| crystal | space group | case | functional | excess relaxation volume of the pair over the two separated defects combined [Å^3] | maximum displacement d_max of the host atoms [angstrom] | q_Bader(P) [e] | d_min(P-Cu) [angstrom] | offset Δr(P) from the lattice site [angstrom] |
|---|---|---|---|---|---|---|---|---|
| Cu | Fm-3m, no. 225 | P–P solute pair (both atoms on Cu lattice sites), 108-site supercell, pair separation 3.11 Å, lattice-site separation 2.53 Å, 4 common host neighbors | DFT (r2SCAN) | 1.9 | 0.08 | -0.55 | 2.32 | 0.29 |